{"compound": "Pt₃GeBi₅(101̄0) surface", "space_group": "#157", "system": "5.7-Å-thick slab", "method": "GGA-PBEsol", "surface formation energy [J/m²]": 0.8}